Calculated properties

We ran HSE06 on r2SCAN+rVV10 geometries on the antipolar Pbca phase of Hf$_{0.5}$Zr$_{0.5}$O$_{2}$ with Ba and Nb substituted on 6.25% and 12.5% of the cation sites, respectively (σ = 0, single SQS configuration, Hf$_{13}$Zr$_{13}$Nb$_{4}$Ba$_{2}$O$_{64}$) (remark: not checked against measurements) and found that its energy of the highest filled state with respect to the polar Pca2_1 phase's, with the anions as the alignment reference is 0.02 eV and its ΔE$_{C}$ relative to the polar Pca21 phase (aligned at the anions) is -0.06 eV.

We ran HSE06 on r2SCAN+rVV10 geometries on antipolar orthorhombic (Pbca) HfO2 with Mg on 6.25% of the cation sites and Mo on 6.25% of the cation sites (stress-free, one quasi-random Hf28Mg2Mo2O64 cell) (remark: not checked against measurements) and found that its energy of the highest filled state with respect to the polar Pca2_1 phase's, with the anions as the alignment reference is -0.11 eV and its ΔE$_{C}$ relative to the polar Pca21 phase (aligned at the anions) is -0.07 eV.

We ran HSE06 on r2SCAN+rVV10 geometries on non-polar orthorhombic (Pbcn) HfO2 with Sr on 6.25% of the cation sites and compensating vacancies on 3.12% of the O sites, with the dopants filling adjacent cation planes in turn, normal to the polar phase's c axis (fully relaxed Hf$_{30}$Sr$_{2}$O$_{62}$ supercell) (remark: not checked against measurements) and found that its energy of the highest filled state with respect to the polar Pca2_1 phase's, with the anions as the alignment reference is -0.25 eV and its ΔE$_{C}$ relative to the polar Pca21 phase (aligned at the anions) is -0.48 eV.